SevenNet-0 (machine-learned potential) predicts that SrHOI [No. 186] has a Hill shear modulus of 13.11 GPa, a VRH Young's modulus of 34.51 GPa, a second-order elastic constant C<sub>11</sub> of 56.68 GPa, a second-order elastic constant C<sub>12</sub> of 24.57 GPa, a second-order elastic constant C<sub>13</sub> of 15.88 GPa and a second-order elastic constant C<sub>33</sub> of 56.42 GPa.
PET-MAD-S 1.6 (machine-learned potential) predicts that LaYGeSe [No. 160] has a Hill shear modulus of 35.77 GPa, a VRH Young's modulus of 88.93 GPa, a second-order elastic constant C<sub>11</sub> of 101.3 GPa, a second-order elastic constant C<sub>12</sub> of 28.97 GPa, a second-order elastic constant C<sub>13</sub> of 39.79 GPa and a second-order elastic constant C<sub>33</sub> of 99.94 GPa.
PBEsol gives SnGe<sub>2</sub>S<sub>6</sub> [No. 15] a Hill shear modulus of 12.16 GPa, a VRH Young's modulus of 30.22 GPa, a VRH Poisson's ratio of 0.243, a speed of sound (longitudinal, polycrystalline) of 3.215 km/s and a transverse elastic wave velocity in the polycrystal of 1.873 km/s.
PET-OMat-S (machine-learned potential) gives ZrSnS<sub>4</sub> [No. 82] a Hill shear modulus of 5.97 GPa, a VRH Young's modulus of 14.78 GPa, a second-order elastic constant C<sub>11</sub> of 15.16 GPa, a second-order elastic constant C<sub>12</sub> of 1.67 GPa, a second-order elastic constant C<sub>13</sub> of 9.67 GPa and a second-order elastic constant C<sub>33</sub> of 21.94 GPa.
SevenNet-l3i5 (machine-learned potential) predicts that Zr<sub>4</sub>CN<sub>3</sub> [No. 38] has a Hill shear modulus of 60.22 GPa, a VRH Young's modulus of 166.6 GPa, a VRH Poisson's ratio of 0.383, a speed of sound (longitudinal, polycrystalline) of 6.900 km/s, a transverse elastic wave velocity in the polycrystal of 3.004 km/s and a θ<sub>D</sub> from elastic constants of 429.3 K.
PET-OMat-S (machine-learned potential) predicts that TaWNb<sub>2</sub>C<sub>4</sub> [No. 156] has a Hill shear modulus of 136.8 GPa, a VRH Young's modulus of 355.3 GPa, a second-order elastic constant C<sub>11</sub> of 494.2 GPa, a second-order elastic constant C<sub>12</sub> of 187.6 GPa, a second-order elastic constant C<sub>13</sub> of 159.9 GPa and a second-order elastic constant C<sub>33</sub> of 661.5 GPa.
PBEsol predicts that LaYCu2O4 [P-3m1] has a Hill shear modulus of 28.58 GPa, a VRH Young's modulus of 79.31 GPa, a second-order elastic constant C<sub>11</sub> of 168.1 GPa, a second-order elastic constant C<sub>12</sub> of 72.27 GPa and a second-order elastic constant C<sub>13</sub> of 88.94 GPa.
MACE-MPA-0+D3(BJ) (machine-learned potential) gives Bi<sub>3</sub>AsSe<sub>6</sub> [No. 160] a Hill shear modulus of 17.66 GPa, a VRH Young's modulus of 46.39 GPa, a second-order elastic constant C<sub>11</sub> of 78.29 GPa, a second-order elastic constant C<sub>12</sub> of 31.94 GPa, a second-order elastic constant C<sub>13</sub> of 29.70 GPa and a second-order elastic constant C<sub>33</sub> of 47.09 GPa.
PET-MAD-S 1.6 (machine-learned potential) gives GeSi4C5 [P3m1] a Hill shear modulus of 170.4 GPa, a VRH Young's modulus of 399.4 GPa, a second-order elastic constant C<sub>11</sub> of 456.7 GPa, a second-order elastic constant C<sub>12</sub> of 101.8 GPa, a second-order elastic constant C<sub>13</sub> of 51.16 GPa and a second-order elastic constant C<sub>33</sub> of 504.6 GPa.
PET-OMat-S (machine-learned potential) predicts that Ta<sub>3</sub>VSn<sub>4</sub> [No. 38] has a Hill shear modulus of 32.22 GPa, a VRH Young's modulus of 86.59 GPa, a maximum phonon frequency at Γ (simulation cell) of 198.2 cm⁻¹, an energy relative to the composition-weighted average of VSn and TaSn in their I4/mmm forms of 19.63 meV per atom, a VRH Poisson's ratio of 0.344 and a speed of sound (longitudinal, polycrystalline) of 3.682 km/s.
PET-OMAD-S (machine-learned potential) gives TiAuZnSi [No. 47] a Hill shear modulus of 50.59 GPa, a VRH Young's modulus of 134.8 GPa, a VRH Poisson's ratio of 0.332, a speed of sound (longitudinal, polycrystalline) of 4.607 km/s, a transverse elastic wave velocity in the polycrystal of 2.311 km/s and a θ<sub>D</sub> from elastic constants of 314.1 K.
PET-OMat-S (machine-learned potential) gives Nb<sub>3</sub>W<sub>2</sub>Al [No. 123] a Hill shear modulus of 64.45 GPa, a VRH Young's modulus of 173.5 GPa, a second-order elastic constant C<sub>11</sub> of 284.8 GPa, a second-order elastic constant C<sub>12</sub> of 149.8 GPa, a second-order elastic constant C<sub>13</sub> of 139.6 GPa and a second-order elastic constant C<sub>33</sub> of 264.4 GPa.
PET-OMat-S (machine-learned potential) predicts that NbNiCuAl [No. 186] has a Hill shear modulus of 74.42 GPa, a VRH Young's modulus of 192.9 GPa, a second-order elastic constant C<sub>11</sub> of 251.5 GPa, a second-order elastic constant C<sub>12</sub> of 115.3 GPa, a second-order elastic constant C<sub>13</sub> of 99.03 GPa and a second-order elastic constant C<sub>33</sub> of 289.5 GPa.
PET-OMat-S+D3(BJ) (machine-learned potential) gives Ga3Al2As4Sb [R3m] a Hill shear modulus of 35.90 GPa, a VRH Young's modulus of 90.42 GPa, a second-order elastic constant C<sub>11</sub> of 114.5 GPa, a second-order elastic constant C<sub>12</sub> of 37.31 GPa, a second-order elastic constant C<sub>13</sub> of 32.65 GPa and a second-order elastic constant C<sub>33</sub> of 129.6 GPa.
MACE-MPA-0 (machine-learned potential) gives ScCdAu<sub>4</sub> [No. 216] a Hill shear modulus of 21.98 GPa, a VRH Young's modulus of 61.42 GPa, a second-order elastic constant C<sub>11</sub> of 112.9 GPa, a second-order elastic constant C<sub>12</sub> of 92.92 GPa, a second-order elastic constant C<sub>44</sub> of 36.96 GPa and a VRH Poisson's ratio of 0.397.
SevenNet-0 (machine-learned potential) gives MgLaNi<sub>2</sub>Sb<sub>2</sub> [No. 164] a Hill shear modulus of 22.28 GPa, a VRH Young's modulus of 61.12 GPa, a second-order elastic constant C<sub>11</sub> of 122.8 GPa, a second-order elastic constant C<sub>12</sub> of 69.86 GPa, a second-order elastic constant C<sub>13</sub> of 61.06 GPa and a second-order elastic constant C<sub>33</sub> of 95.39 GPa.